Simulation summary

When a (1 1 0)-oriented surface of stishovite (SiO₂) (5.9 Å film) is calculated with DFT-r2SCAN, the surface energy is 1.10 J/m². When SiO2 (amorphous) is measured, the mean surface energy is 0.26 J/m² (siloxane (Si-O-Si) surface).